{"formula": "amorphous InGaZnO₄ (a-InGaZnO₄)", "case": "O atom (bonded to 1 In, 1 Ga and 2 Zn; 3.34 Å from the defect) at an O vacancy (charge +2; the missing O was bonded to 1 Ga and 2 Zn; nearest metals Zn at 2.3 Å, Zn at 3.0 Å, Ga at 3.4 Å, Zn at 3.5 Å and Ga at 3.6 Å)", "xc": "r²SCAN", "remark": "not checked against measurements; a learned potential made the glass; includes a lasting rearrangement of the glass; without the cell's charged background, about 0.2 eV higher per unit of positive charge; with the core hole its sign may differ", "O 1s binding energy shift without final-state effects, relative to the O average in the defect-free film [eV]": 0.13, "initial-state O 1s core-level binding energy shift relative to the same atom in the defect-free structure [eV]": -0.06}